DFT results

r²SCAN+rVV10 run on PbPo(1 1 0) (space group Fm-3m), 9.3-Å-thick slab finished: ionization potential = 4.70 eV